BiLa3O2 (#139) by r²SCAN -> V/N 23.9 Å³/atom
Sr3LuInO6 (R-3c) by r²SCAN -> V/N 15.0 Å³/atom